Simulation summary

GaPaSe$_{4}$ [I4$_{1}$/a, No. 88] was studied in r²SCAN, where its formation energy equals -1.1 eV/atom.
As$_{2}$SeS$_{2}$ [C2/m, No. 12] was studied in r2SCAN+rVV10, where its density equals 4.26 g/cm³, its energy above competing phases equals 47 meV/atom and its cohesive energy equals 3.12 eV/atom.
Within r2SCAN+rVV10, Mg$_{7}$MoInSn$_{7}$Sb$_{16}$ [P1, No. 1] is found to have a largest atomic moment of 2.04 μB, a magnetisation of 0.03 T, a size of the spin polarisation at Fermi level of 95 % and a lead of parallel spins over the best other order of 9 meV per magnetic atom.
Within r²SCAN, La2GaSe [Cmcm] is found to have a bulk modulus of 62 GPa.
The (101) surface of ZnReSiO2N2 [P-4m2] was studied in r²SCAN (remark: may be polar), where its surface energy equals 1.8 J/m2.
LiCuCdSiSe$_{2}$S$_{2}$ [Pc, No. 7] was studied in r2SCAN+rVV10, where its shear modulus equals 21 GPa and its Young's modulus equals 57 GPa.
an Ir$_{3}$CuGa$_{6}$(10-10) slab [P3m1, No. 156] was studied in r²SCAN, where its surface energy equals 1.2 J/m2.
Ni$_{2}$RuRe$_{3}$O$_{11}$F [Amm2, No. 38] was studied in r²SCAN, where its density equals 8.36 g/cm³, its energy above competing phases equals 54 meV/atom, its cohesive energy equals 5.47 eV/atom and its states at Fermi level equals 0.23 per eV per atom.
Na$_{2}$Pd$_{5}$SiI$_{2}$Br$_{2}$ [I4/mmm, No. 139] was studied in r2SCAN+rVV10, where its density equals 6.20 g/cm³, its energy above competing phases equals 118 meV/atom, its cohesive energy equals 3.68 eV/atom and its states at Fermi level equals 0.44 per eV per atom.
Within the study of a defect (r2SCAN, along one configuration coordinate), a Zn atom occupying an In lattice site (Zn$_{\mathrm{In}}$) in β-In$_{2}$S$_{3}$ is found to have a defect's Huang-Rhys factor of 28.2 and a room-temperature width of the acceptor's emission band of 0.46 eV.
Within r²SCAN, CsZr5O2N4 [P-3m1] is found to have a volume of 14 Å³/atom.
K4Mn15Se21 [C2/m] was studied in r²SCAN, where its density equals 4.84 g/cm³, its energy above competing phases equals 44 meV/atom, its cohesive energy equals 3.55 eV/atom and its states at Fermi level equals 0.37 per eV per atom.
Co3Rh3Al2 [P4/mmm] was studied in r²SCAN, where its formation energy equals -0.6 eV/atom.
Within HSEsol, K24Bi7AuCl48 [P-1] is found to have a calculated band gap of 1.9 eV.
Within r²SCAN, TlAgMgHgSe$_{4}$ [I-4, No. 82] is found to have a shear modulus of 14 GPa and a Young's modulus of 38 GPa.
Within r²SCAN, Nb$_{4}$MoGe$_{5}$Sb$_{5}$ [P4/n, No. 85] is found to have a volume of 19 Å³/atom.